DFT results

Compound	Space group	Case	Method	Work function [eV]
nickel zinc silicide Ni8ZnSi2	C2/m, monoclinic	(112) face, non-spin-polarized	r2SCAN	5.01
lanthanum tin telluride La2SnTe	I4_1/amd, tetragonal	(105) face	r²SCAN+rVV10	3.41
zirconium gold sulfide Zr3AuS	Cmcm, orthorhombic	(130) face	r²SCAN+rVV10	3.90
molybdenum boride MoB3	R-3m, rhombohedral	(01-12) face	PBEsol	5.40
Sc4Sb3Te	Cmmm, orthorhombic	(201) face	r²SCAN+rVV10	3.87
beta-Nb2N	P-31m	(10-11) surface	PBEsol	3.47
HfZr2C2	Fddd	(013) surface	r2SCAN	3.44
Pt8Cd	I4/mmm	(100) surface	r2SCAN	5.00
manganese palladium germanide MnPd3Ge2	Pnma, orthorhombic	(011) face	r2SCAN	4.16
intermetallic VBe4	I4/mmm, tetragonal	(116) face	r2SCAN	4.41
V3Mn2Ru	P4/mmm	(110) surface	r2SCAN	4.60
La3Ni3Al	Cmcm	(021) surface, no spin	r2SCAN	2.59